amorphous Ga-Zn oxide (Ga:Zn = 1:1), O atom (bonded to 2 Ga and 1 Zn at 1.85 to 1.98 Å), defect-free, quenched sample 1 | LAK on r²SCAN geometries (remark: such values missed their lab check; a learned potential made the glass) | ¹⁷O quadrupole coupling C_Q (eQV_zz/h): -4.96 MHz
β-Ga2O3 (C2/m) with Sn on 4.17% of the Ga sites (1.6×10²¹ cm⁻³), periodic array of neutral dopants, site beside 6 O, at the undoped r2SCAN lattice, site symmetry m, no spin-orbit coupling | DFT-r2SCAN (remark: not checked against measurements) | relative band velocity at EF (doped/undoped, with the dopant-array band-folding correction): 1 | retained spectral weight (unfolded band, Fermi surface): 95 % | Sn character of the band at the Fermi surface: 6.4 % | percentage contribution of the replaced atom to the undoped band at the Fermi level: 2.0 %
short-circuited VN(111)/Hf0.5Zr0.5O2(001)/VN(111) capacitor with a polar Pca2_1 film and N-terminated electrodes, 8 cation layers, ordered alloy, rock-salt VN strained to match the film, abrupt interfaces, single domain, polarization referenced to cubic fluorite | spin-polarized r²SCAN+rVV10 on geometries relaxed without spin (remark: the same calculation in HSE06 missed its lab check; an electrode reconstructed; sensitive to spin) | electron injection barrier at the electrode from which the polarization points away: 2.08 eV | n-type Schottky barrier with polarisation pointing towards the interface: 3.05 eV | hole barrier height for polarization directed away from the interface: 2.59 eV | hole injection barrier at the electrode to which the polarization points: 1.62 eV
MoOCl2 adsorbed on Mo/N-terminated β-Mo2N(001) | RPBE//rev-vdW-DF2 (remark: the same calculation in rev-vdW-DF2 missed its lab check; some starts fell apart, so it may be short-lived) | surface binding energy of the adsorbate, Eb (negative if bound): -3.25 eV | formation energy w.r.t. Mo(s) + HCl(g) + H2O(g) + H2(g): -2.68 eV
gas-phase reaction SiCl3OCH(CH3)2 → CH3CHCH2 + SiCl3OH | r²SCAN+rVV10//PBE0-D3(BJ) (remark: not checked against measurements) | reaction enthalpy ΔrH at T = 298 K: 74.6 kJ/mol
indium phosphide (InP) (#216), tensile loading in the [110] direction, uniaxial stress state | DFT-r2SCAN | minimum acoustic wave modulus ρv_min² (20% strain in tension): 5.2 GPa
amorphous HfO2/amorphous SiO2 heterostructure, interstitial H (charge -1; 0.9 Å into the amorphous SiO2 from the interface; nearest its centre are H at 0.0 Å, Si at 1.6 Å and Hf at 2.0 Å) in a stack | PBEsol on HSE06 geometries (remark: atoms' shifts narrowly missed their lab check; one small model of the interface) | Si 2p ΔBE due to the defect (initial state, single atom, r = 3.4 Å from the defect centre): -0.05 eV | defect-induced initial-state O 1s binding-energy shift for one atom 3.5 Å from the defect center (lower-valued of 2 site types at that distance): -0.28 eV | defect-induced O 1s core-level binding energy shift (initial-state approximation, single atom at 3.5 Å from the defect centre, higher-valued of 2 groups there): -0.12 eV
reaction Si2H6* → 2 SiH3* on Si/Ti-terminated C54-TiSi2(131) (axes a < b < c) | harmonic transition-state theory on rev-vdW-DF2 (remark: this method missed its lab check on barriers) | log10 of the rate constant of the forward reaction in s⁻¹ at 200 °C: 5.8 | log10 of the rate constant of the forward reaction in s⁻¹ at 300 °C: 6.9 | log10 of the rate constant of the forward reaction in s⁻¹ at 400 °C: 7.7 | log10(k_rev/s⁻¹) at 300 °C, per site at unit coverages: -3.1 | log10 of the reactive sticking probability at 300 °C: 0.0
amorphous Si3N4 with surface densities of 4.3 NH2 and 4.3 NH per nm², tetrakis(dimethylamido)hafnium adsorbed on a full inhibitor layer of CF3COOH (bound by CF3COOH + NH2* → C2O2F3* + NH3; 3.4 per nm²), less one molecule per cell,, A = 1.16 nm², P = 10 Pa | transition-state theory on r²SCAN+rVV10 (remark: not checked against measurements; one patch of a glass that a learned potential made; the slab has a lower form; with estimated vibrations) | log₁₀ of the equilibrium fractional surface coverage of the undissociated molecule at 250 °C, reactions excluded: -8.4
polar orthorhombic ZrO2 (space group 29) with cation-site Be at 9.38% and compensating O vacancies on 4.69% of the O sublattice, 0 GPa, Zr29Be3O61 quasirandom supercell, single configuration, single domain, 1-axis on the long axis, 3-axis on the polarization vector as defined from cubic fluorite | DFT-PBEsol (remark: not checked against measurements; a more distorted form of the stress-free polar phase is lower) | elastic constant C44: 61 GPa | elastic constant C55: 63 GPa | elastic constant C66: 79 GPa
bare Al(111) surface, C atom (bonded to 2 O and C, and to Al of the surface) of intact adsorbed acetic acid, adsorbed at an areal density of 0.91/nm² | r²SCAN+rVV10 | minimum C–O bond length: 1.36 angstrom | d_max(C–O): 1.59 angstrom | C–C bond length: 1.50 angstrom | C(adsorbate)-Al(surface) bond distance: 2.10 angstrom | z coordinate relative to the highest non-hydrogen atom of the slab without adsorbate: 2.0 angstrom
amorphous In-Ga-Zn oxide (In:Ga:Zn = 2:1:1), Zn atom (bonded to 4 O at 1.94 to 2.09 Å), defect-free, quenched sample 5 | LAK on r²SCAN geometries (remark: such values missed their lab check; a learned potential made the glass) | C_Q(⁶⁷Zn): 21.1 MHz
reaction MoOCl4* + Si* → MoOCl3* + SiCl* on Mo/Si-terminated tetragonal MoSi2(110) | RPBE//rev-vdW-DF2 (remark: the barrier may be too low, as DFT didn't follow the whole path) | transition-state energy relative to the separately adsorbed reactants: 1.03 eV
SiO2 on Si(001) (model 3), Si atom (bonded to 3 Si at 2.34 to 2.35 Å; 0.0 Å from the defect's centre; 0.7 Å into the Si from the interface) at a Si dangling bond (backed by three Si, a model of the Pb1 centre) (charge -1; 0.7 Å into the Si from the interface) in a stack | PBEsol ΔSCF on HSE06 geometries (remark: atoms' shifts narrowly missed their lab check; one small model of the interface; the frozen core made Si's shifts 12% too large in test molecules) | Si 2p BE shift (zero at the mean line inside defect-free Si): -1.45 eV | initial-state Si 2p CLS vs. the mean line of the defect-free Si interior: -1.50 eV | contribution of final-state effects to ΔEB(Si 2p), measured from the mean EB inside the Si without the defect: 0.05 eV
MoF6(a) + H(a) → MoF5(a) + HF(a) on Mo5Si3(110) (Si-terminated) | rev-vdW-DF2 (remark: this method missed its lab check; a much lower path may exist; DFT didn't follow the whole path) | transition-state energy relative to the separately adsorbed reactants: 1.65 eV
gas-phase ionizing electron–CoH2Cl collision yielding Cl + CoH2⁺ + 2e with the ion in a rearranged structure | CCSD(T)//ωB97X-D3(BJ) (remark: not checked against measurements; some of this molecule's thresholds have a large triples correction; a ground state's spin is unsure; a species has a lower, rearranged form) | minimum energy thermochemically required for the reaction at 0 K: 10.08 eV
pristine Mo(110), MoO2Cl2 adsorbed on a full inhibitor layer of bis(dimethylamino)dimethylsilane (bound by SiMe2(NMe2)2 → SiC6H17N2* + ½ H2; 2.0 per nm²), simulation cell cross-section 1.54 nm² | transition-state theory on optB88-vdW//r²SCAN+rVV10 (remark: not checked against measurements; the adsorbed precursor is ionized, so this holds only at about one per cell; with estimated vibrations) | molecular desorption activation energy from the local Arrhenius slope at 400 °C: 1.24 eV | log10(k_des/s⁻¹) for molecular desorption at 250 °C: 4.4 | log10(k_des/s⁻¹) for molecular desorption at 400 °C: 7.1 | log10(k_des/s⁻¹) for molecular desorption at 550 °C: 8.8
interstitial F in a stack of orthorhombic Hf0.5Zr0.5O2 between TiN(111) electrodes with 5.6 more O per nm², 7.9 Å from the electrode's outer plane at interface 1, in the orthorhombic Hf0.5Zr0.5O2, 6.3×10¹³ per cm² | DFT-r2SCAN (remark: one site in one model; the oxide holds a little charge at the Fermi level) | equilibrium defect charge state at the electrode's Fermi level: -1 e
bixbyite In2O3 (Ia-3), Mg on In's site next to a vacancy of O, charge +2, spin 1/2, on the In site with 6 O at a mean 2.19 Å, about C1 symmetry, nucleus: In with 6 O at 2.17 to 2.19 Å, 3.68 Å from the atom with the most spin | PBEsol on HSE06 geometries (remark: the isotropic part lacks core polarization) | isotropic hyperfine coupling constant a_iso for ¹¹⁵In: -51.8 MHz | ¹¹⁵In dipolar hyperfine coupling T (A∥ = A_iso + 2T): -0.97 MHz
HF-covered GaAs(110) (2.2 HF/nm², initially bare), removal of one surface atom as AsF3(g), 1.35 nm^2 surface supercell | RPBE//r²SCAN+rVV10 (remark: not checked against measurements; an upper bound) | lowest removal energy found among the sites, with any ligands supplied by the surface: 3.34 eV
Cl dopant at the O site of amorphous In-Zn-O with cation ratio In:Zn = 1:1, at an O site originally bonded to Zn at 1.96 Å, In at 2.09 Å, In at 2.14 Å, Zn at 2.22 Å, Fermi level at the conduction band minimum, against ½Cl2 and ½O2 | DD-PBE0 (remark: a learned potential made the glass; not checked against measurements; one site in one model) | formation energy of the defect in the +1 charge state: 1.19 eV
wurtzite-type Ga0.75Sc0.25N with gadolinium substituted on 2.08% of the cation sites, zero pressure, one Ga35Sc12GdN48 SQS, single-domain state | r²SCAN+rVV10 (remark: this method missed its lab check) | piezoelectric charge constant d33: 9.7 pm/V | piezoelectric charge constant d31: -3.9 pm/V | piezoelectric charge constant d15: -3.8 pm/V | piezoelectric strain coefficient d33,f of a laterally clamped film, along c: 6.09 pm/V
slab of Si(110) whose top-layer atoms are each capped with one F, etch step (*Si)(*SiF)2SiF + H2O(g) → (*Si)(*SiF)SiF(OH) + *SiHF (H2O breaking the Si-Si chain bond), supercell cross-section 1.25 nm² | transition-state theory on RPBE//r²SCAN+rVV10 (remark: r2SCAN+rVV10 missed its lab check on barriers) | log10 of the reaction rate per free site in s⁻¹ from the gas phase at 1 Torr and 25 °C: -47.3 | log10 of the reaction rate per free site in s⁻¹ from the gas phase at 1 Torr and 250 °C: -25.9 | log10 of the reaction rate per free site in s⁻¹ from the gas phase at 1 Torr and 600 °C: -14.3
Au5Rb (#191), structure optimized with r2SCAN | r²SCAN + Boltzmann transport with a constant mean free path (remark: this method missed its lab check) | apparent carrier density 1/(e·abs(⟨RH⟩)) at 295 K: 3.65 ×10²² cm⁻³ | 295 K Hall mobility per nm of MFP: 0.895 cm2/V·s